DFT results

crystal	case	theory	remark	result
isolated neutral Hf–Pt atom pair	lowest electronic state found, spin-unrestricted	scalar-relativistic r2SCAN	-	2M_S at R = 0.45 Å 2; 2M_S at R = 0.5 Å 0.00; 2M_S at R = 0.6 Å 2; 2M_S at R = 0.7 Å 4; 2M_S at R = 0.9 Å 2; 2M_S at R = 1 Å 2
isolated neutral Rh–Hg atom pair	lowest electronic state found, spin-unrestricted	scalar-relativistic r2SCAN	-	2M_S at R = 0.4 Å 3; 2M_S at R = 0.5 Å 1; 2M_S at R = 0.6 Å 1; 2M_S at R = 0.7 Å 1; 2M_S at R = 0.8 Å 1; 2M_S at R = 0.9 Å 1
an isolated pair of neutral Sr and La atoms	lowest electronic state found, spin-unrestricted	scalar-relativistic r2SCAN	-	2M_S at R = 0.8 Å 1; 2M_S at R = 0.9 Å 3; 2M_S at R = 1 Å 3; 2M_S at R = 1.1 Å 3; 2M_S at R = 1.2 Å 1; 2M_S at R = 1.3 Å 5
isolated neutral Zn–Hf atom pair	lowest electronic state found, spin-unrestricted	scalar-relativistic ωB97M-V	unlike r2SCAN's	2M_S at R = 1.8 Å 2; 2M_S at R = 2 Å 2
an isolated pair of neutral Xe and Os atoms	lowest electronic state found, spin-unrestricted	scalar-relativistic r2SCAN	spin-contaminated, so the true ground state's may differ	2M_S at R = 2.2 Å 0.00
isolated Ca⁰–Ca⁰ atom pair	lowest electronic state found, spin-unrestricted	scalar-relativistic ωB97M-V	unlike r2SCAN's	2M_S at R = 0.25 Å 0.00; 2M_S at R = 0.35 Å 0.00; 2M_S at R = 2.8 Å 2
isolated neutral Ni–Lu atom pair	lowest electronic state found, spin-unrestricted	scalar-relativistic CCSD(T)	unlike r2SCAN's	2M_S at R = 0.8 Å 1
isolated neutral Ni–Tc atom pair	lowest electronic state found, spin-unrestricted	scalar-relativistic r2SCAN	-	2M_S at R = 0.7 Å 3; 2M_S at R = 0.8 Å 3; 2M_S at R = 0.9 Å 3; 2M_S at R = 1 Å 3; 2M_S at R = 1.1 Å 1; 2M_S at R = 1.2 Å 1
an isolated pair of neutral C and Br atoms	lowest electronic state found, spin-unrestricted	scalar-relativistic r2SCAN	-	2M_S at R = 1.5 Å 1; 2M_S at R = 1.6 Å 1
isolated neutral N–Mn atom pair	lowest electronic state found, spin-unrestricted	scalar-relativistic ωB97M-V	unlike r2SCAN's	2M_S at R = 0.125 Å 0.00; 2M_S at R = 0.15 Å 0.00; 2M_S at R = 0.5 Å 0.00; 2M_S at R = 0.6 Å 0.00
isolated neutral Sr–Tc atom pair	lowest electronic state found, spin-unrestricted	scalar-relativistic r2SCAN	-	2M_S at R = 0.8 Å 1; 2M_S at R = 0.9 Å 1; 2M_S at R = 1 Å 1; 2M_S at R = 1.1 Å 1; 2M_S at R = 1.2 Å 1; 2M_S at R = 1.3 Å 1
isolated neutral Be–Cs atom pair	lowest electronic state found, spin-unrestricted	scalar-relativistic CCSD(T)	unlike r2SCAN's	2M_S at R = 0.45 Å 1; 2M_S at R = 0.5 Å 1; 2M_S at R = 2 Å 1
isolated neutral W–Bi atom pair	lowest electronic state found, spin-unrestricted	scalar-relativistic r2SCAN	-	2M_S at R = 0.5 Å 1; 2M_S at R = 0.6 Å 1; 2M_S at R = 0.7 Å 1; 2M_S at R = 0.8 Å 1; 2M_S at R = 0.9 Å 1; 2M_S at R = 1 Å 1
isolated neutral As–Rb atom pair	lowest electronic state found, spin-unrestricted	scalar-relativistic Hartree-Fock	unlike r2SCAN's	2M_S at R = 0.7 Å 4; 2M_S at R = 2.2 Å 2
isolated neutral Cd–W atom pair	lowest electronic state found, spin-unrestricted	scalar-relativistic ωB97M-V	unlike r2SCAN's	2M_S at R = 0.45 Å 0.00; 2M_S at R = 0.5 Å 0.00; 2M_S at R = 1.1 Å 2; 2M_S at R = 1.8 Å 4
isolated neutral Na–Mn atom pair	lowest electronic state found, spin-unrestricted	scalar-relativistic Hartree-Fock	unlike r2SCAN's	2M_S at R = 1.1 Å 4; 2M_S at R = 1.2 Å 6; 2M_S at R = 1.3 Å 6; 2M_S at R = 1.4 Å 6; 2M_S at R = 1.5 Å 6; 2M_S at R = 1.6 Å 6